{"formula": "monoclinic magnesium titanium tantalum oxide MgTiTa₂O₈", "sg": "C2", "xc": "PBEsol+DMFT", "largest long-lived d-shell local moment in the paramagnetic state [μB]": 0.034, "maximum equal-time d-shell moment [μB]": 1.175}
{"formula": "VPt2Ni", "sg": "F222", "xc": "PBEsol+DMFT", "largest long-lived d-shell local moment in the paramagnetic state [μB]": 0.492, "maximum equal-time d-shell moment [μB]": 1.938, "quasiparticle mass enhancement factor m*/m_b": 1.464}
{"formula": "IrCoGa2", "sg": "P4/mmm", "xc": "PBEsol+DMFT", "largest long-lived d-shell local moment in the paramagnetic state [μB]": 0.256, "maximum equal-time d-shell moment [μB]": 1.380}
{"formula": "rhombohedral copper titanium chromium sulfide Cu₂Ti₃CrS₈", "sg": "R3̄m", "case": "Sb replacing S (next to 1 Cu and 3 Ti), 1 of 16 replaced", "xc": "PBEsol+DMFT", "remark": "not the ground state", "largest long-lived d-shell local moment in the paramagnetic state [μB]": 3.264, "maximum equal-time d-shell moment [μB]": 3.475}
{"formula": "K2PbCr2O8", "sg": "R-3m", "case": "neutral Pb interstitial, 26-atom cell", "xc": "PBEsol+DMFT", "largest long-lived d-shell local moment in the paramagnetic state [μB]": 0.891, "maximum equal-time d-shell moment [μB]": 1.780}
{"formula": "trigonal Ru-Co compound Ru₅Co₇", "sg": "P3m1", "xc": "PBEsol+DMFT", "largest long-lived d-shell local moment in the paramagnetic state [μB]": 0.898, "maximum equal-time d-shell moment [μB]": 1.673}
{"formula": "orthorhombic VOF₃", "sg": "Cmc2₁", "case": "two-dimensional (2D) nanosheet, 1-layer slab", "xc": "PBEsol+DMFT", "largest long-lived d-shell local moment in the paramagnetic state [μB]": 0.000, "maximum equal-time d-shell moment [μB]": 1.385}
{"formula": "monoclinic iron palladium antimonide Fe₂Pd₈Sb(1 1 0) slab", "sg": "C2/m", "case": "7.6-Å-thick slab", "xc": "PBEsol+DMFT", "largest long-lived d-shell local moment in the paramagnetic state [μB]": 3.088, "maximum equal-time d-shell moment [μB]": 3.176}
{"formula": "tetragonal scandium ruthenium iron carbide ScRuFe₂C", "sg": "P4/mmm", "case": "neutral vacant Fe site, periodic cell with 30 atoms", "xc": "PBEsol+DMFT", "largest long-lived d-shell local moment in the paramagnetic state [μB]": 1.124, "maximum equal-time d-shell moment [μB]": 2.036}
{"formula": "CaNiO3", "sg": "R-3c", "case": "(11-20) surface, 5.3 Å film", "xc": "PBEsol+DMFT", "largest long-lived d-shell local moment in the paramagnetic state [μB]": 0.020, "maximum equal-time d-shell moment [μB]": 1.259}
{"formula": "cubic Mn-Fe-Al compound Mn₂FeAl", "sg": "F4̄3m", "case": "neutral Al antisite on the Mn site (next to 4 Fe and 4 Mn), periodic cell with 32 atoms", "xc": "PBEsol+DMFT", "largest long-lived d-shell local moment in the paramagnetic state [μB]": 3.193, "maximum equal-time d-shell moment [μB]": 3.446}
{"formula": "rhombohedral YMn₃AlGa₃O₁₂", "sg": "R3̄", "xc": "PBEsol+DMFT", "remark": "not the ground state", "largest long-lived d-shell local moment in the paramagnetic state [μB]": 3.957, "maximum equal-time d-shell moment [μB]": 4.034}